DFT results

At the r²SCAN level, Cr4AlTe8(001) surface in F-43m (16.6 Å film) shows a net magnetic moment of 0.85 μB/atom.